First-principles data

We ran DFT (LDA) on the neutral Tl vacancy in Tl2ZnSiTe4 [I-42m] (32-atom cell, from the pure elements) and found that its defect formation energy is 0.9 eV. We ran TM on a neutral Ca antisite on the In site in CaNi2In2 [I4/mmm] (25-atom cell, from the pure elements) (remark: doubtful: it includes the strain energy of another functional's geometry) and found that its defect formation energy is 0.7 eV. We ran DFT-HSE06 on a neutral Ir-on-Sc antisite (next to 6 Ag, 2 Ir and 6 Sc) in Sc6IrAg5 [Immm] (24-atom cell, from the pure elements) (remark: doubtful: it includes the strain energy of another functional's geometry) and found that its defect formation energy is -0.6 eV. We ran MACE-MPA-0 (machine-learned potential) on the neutral Co vacancy (next to 10 Co and 2 Mn) in MnCo7 [Fm-3m] (32-atom cell, Co-rich) and found that its defect formation energy is 1.7 eV. We ran r2SCAN+rVV10 on the neutral Co vacancy in Sr2RhCoSi2 [P-4m2] (24-atom cell, from the pure elements) and found that its defect formation energy is 1.9 eV. When the neutral Pd vacancy (site 2 of 3) in La2Pd4As3P [P-4m2] (40-atom cell, from the pure elements) is calculated with optB88-vdW (remark: doubtful: it includes the strain energy of another functional's geometry), the defect formation energy is 0.9 eV. We ran MACE-MPA-0 (machine-learned potential) on a neutral Sc vacancy (13-fold site) in Sc5Pd4Ge6 [C2/m] (30-atom cell, from the pure elements) and found that its defect formation energy is 2.8 eV. When the neutral Te vacancy in Hf6PtTe2 [P31m] (27-atom cell, from the pure elements) is calculated with PET-OMat-S (machine-learned potential), the defect formation energy is 2.9 eV. We ran DFT-HSE06 on a neutral Ta antisite on the P site (site 2 of 2) in ordered Ta0.5Nb0.5P [Pc] (32-atom cell, from the pure elements) (remark: doubtful: it includes the strain energy of another functional's geometry) and found that its defect formation energy is 5.7 eV. We ran r2SCAN+D3(BJ)-ATM on a neutral Mg self-interstitial in Ca5Mg [P-62m] (36-atom cell, Ca-rich) (remark: doubtful: it includes the strain energy of another functional's geometry) and found that its defect formation energy is 0.8 eV. We ran DFT-r2SCAN on neutral C at an interstitial site in Cu2Zn3 [Fdd2] (30-atom cell, Zn-rich) and found that its defect formation energy is 3.3 eV. When the neutral N vacancy (site 2 of 3) in Sc2C3N6 [C2/m] (33-atom cell, from the pure elements) is calculated with DFT-r2SCAN, the defect formation energy is 3.0 eV. When the neutral As vacancy in Pd8As2P [P-1] (33-atom cell, from the pure elements) is calculated with DFT-HSE06 (remark: doubtful: it includes the strain energy of another functional's geometry), the defect formation energy is 2.3 eV. When neutral C at an interstitial site in K3HfTa2O9 [P-3m1] (45-atom cell, from the pure elements) is calculated with DFT-r2SCAN (remark: doubtful), the defect formation energy is -0.5 eV. We ran DFT-HSE06 on a neutral Cu antisite on the S site in CuHgSI [Pna2_1] (32-atom cell, from the pure elements) (remark: doubtful: it includes the strain energy of another functional's geometry) and found that its defect formation energy is 2.0 eV. When a neutral Sb self-interstitial in Sn4Sb3Te [Cmmm] (32-atom cell, from the pure elements) is calculated with r2SCAN+rVV10, the defect formation energy is 2.0 eV. When a neutral Sr antisite on the Sn site (8-fold site) in Sr5Au2Sn5 [C2/m] (36-atom cell, from the pure elements) is calculated with DFT-PBEsol (remark: doubtful: a label or description may not fit the structure that was computed), the defect formation energy is 1.2 eV. We ran DFT-HSE06 on a neutral In vacancy (site 1 of 2) in CaIn6Ga [P4/mmm] (32-atom cell, from the pure elements) (remark: doubtful: it includes the strain energy of another functional's geometry) and found that its defect formation energy is 0.7 eV. When a neutral Pt vacancy (12-fold site) in ScPt5P [P4/mmm] (28-atom cell, from the pure elements) is calculated with r2SCAN+SOC (remark: doubtful: it includes the strain energy of another functional's geometry), the defect formation energy is 1.6 eV. When the neutral P vacancy (next to 3 Al and 1 In) in In2AlPAs2 [P3m1] (48-atom cell, from the pure elements) is calculated with DFT-HSE06 (remark: doubtful: it includes the strain energy of another functional's geometry), the defect formation energy is 3.5 eV. We ran r2SCAN+rVV10 on a neutral Mn antisite on the Mg site (next to 10 Mg and 2 Mn) in Mg14MnBi [P-6m2] (32-atom cell, from the pure elements) (remark: doubtful: it includes the strain energy of another functional's geometry) and found that its defect formation energy is 0.3 eV. We ran DFT-HSE06 on the neutral Zr vacancy in ZrPd6Zn [P4/mmm] (32-atom cell, from the pure elements) (remark: doubtful: it includes the strain energy of another functional's geometry) and found that its defect formation energy is 5.9 eV. When the neutral Ag vacancy in Zr6AgIn [Pm-3] (32-atom cell, from the pure elements) is calculated with PET-OMat-S (machine-learned potential), the defect formation energy is 2.6 eV. We ran DFT-PBEsol on a neutral Pt vacancy (next to 2 Ni, 8 Pt and 2 Zn) in Pt6NiZn2 [Fmmm] (27-atom cell, from the pure elements) and found that its defect formation energy is 1.7 eV. When the neutral Nb vacancy in Nb4AlB [P4/mcc] (24-atom cell, from the pure elements) is calculated with DFT-r2SCAN, the defect formation energy is 4.1 eV. When the neutral Se vacancy (site 1 of 4) in MoVS2Se2 [Pm] (24-atom cell, from the pure elements) is calculated with DFT (LDA) (remark: doubtful: it includes the strain energy of another functional's geometry), the defect formation energy is 1.8 eV. We ran DFT-r2SCAN on the neutral N vacancy (site 1 of 4) in Ti5NbC2N4 [P3m1] (48-atom cell, from the pure elements) and found that its defect formation energy is 2.3 eV. When neutral Li at an interstitial site in ordered Ga0.875Al0.125P [Cm] (32-atom cell, from the pure elements) is calculated with PBEsol+D3(BJ) (remark: doubtful: it includes the strain energy of another functional's geometry), the defect formation energy is 0.2 eV. When a neutral H interstitial in Al7As6Sb [R3m] (42-atom cell, from the pure elements) is calculated with MACE-MPA-0 (machine-learned potential), the defect formation energy is 1.1 eV. We ran DFT-HSE06 on the neutral Ge vacancy (site 5 of 7) in Ge7C [Imm2] (32-atom cell, C-rich) (remark: doubtful: it includes the strain energy of another functional's geometry) and found that its defect formation energy is 2.9 eV. We ran DFT-PBEsol on the neutral Ta vacancy (next to 12 Pd) in Ta3Pd7Au2 [I4/mmm] (24-atom cell, from the pure elements) and found that its defect formation energy is 3.6 eV. When neutral O at an interstitial site in KMgAuSe2 [P2/c] (30-atom cell, from the pure elements) is calculated with TM (remark: doubtful: it includes the strain energy of another functional's geometry), the defect formation energy is -1.3 eV.